DFT results

1. monoclinic ordered Hf0.6Zr0.4S1.8Se0.2 in Cm, #8, free-standing 2D crystal, 2 layers thick: DFT (LDA) (remark: doubtful) IP 6.27 eV
2. LiCu2F5 in Cmcm: DFT-PBEsol V/N 12.0 Å³/atom
3. monoclinic ordered Hf0.5Ti0.5Si in P2_1/m, #11, Al_Si defect (next to 4 Hf, 2 Si and 3 Ti), dopant: Al, 6.25%: DFT-PBE unit cell dimension a 5.163 Å, lattice constant b 3.718 Å, lattice constant c 6.767 Å, mean dopant–neighbour distance over the 9 closest atoms 2.682 Å, relative change in mean atomic volume 0.775 %
4. trigonal ordered GaTe0.5Se0.5 in P3m1, #156, free-standing 2D crystal, 3 layers thick: PBE+D3(BJ) hole eff. mass (directional harmonic avg.) 1.425 m0
5. rhombohedral PbBaS2(11-20) surface in R-3m, #166, film thickness 6.5 Å: HSE06@PBE electron affinity (EA) 2.75 eV
6. monoclinic ordered WAl0.5Ga0.5B in C2, #5, Pb_Al defect, 1 in every 5 substituted: DFT-r2SCAN substitution energy E_sub 4.03 eV
7. Pd (palladium), (111) face, film thickness 4.6 Å: DFT-r2SCAN electronic DOS in a window of about ±0.2 eV centered on the Fermi energy 2.195 states/eV per atom
8. ordered ZrSnS2Te1.5Se0.5, free-standing 2D crystal: DFT-PBEsol electronic DOS in a window of about ±0.4 eV centered on the Fermi energy 0.289 states/eV per atom, ΔE_mix vs. isostructural 2D ZrSnS2Se2 and 2D ZrSnS2Te2 0.830 meV/atom